Calculated properties

reaction Al(hfac)I2* → AlI2* + hfac* on Al-terminated θ-CuAl2(001), hfac: hexafluoroacetylacetonate by harmonic transition-state theory on r2SCAN+rVV10//rev-vdW-DF2 (remark: the same calculation in rev-vdW-DF2 missed its lab check on barriers) → log10 of the reactive sticking coefficient at 300 °C 0.0
reaction Ru(cod)(CO)3* → Ru(cyclo[CCH2CH2CHCHCH2CH2CH])(CO)3* + H* on Ru(0001), cod: 1,5-cyclooctadiene by harmonic transition-state theory on RPBE//rev-vdW-DF2 → log10 of the reactive sticking coefficient at 300 °C -0.7
MoO₂I₂* → MoOI₂* + O* on Mo(111) by harmonic transition-state theory on r2SCAN+rVV10//rev-vdW-DF2 (remark: the same calculation in rev-vdW-DF2 missed its lab check on barriers; it probably has a faster way to split) → log10 of the reactive sticking coefficient at 300 °C 0.0
surface reaction HCOOH_ads → COOH_ads + H_ads on Rh(111) with 6.0 × 10¹⁴ cm⁻² of preadsorbed CO, 1.01 nm² surface supercell by harmonic transition-state theory on r2SCAN+rVV10//rev-vdW-DF2 (remark: the same calculation in rev-vdW-DF2 missed its lab check on clean surfaces' barriers; any barrier to entering the layer is left out; the slab's lower magnetic state isn't used) → log10 of the reactive uptake coefficient at 300 °C, excluding site blocking by the layer 0.0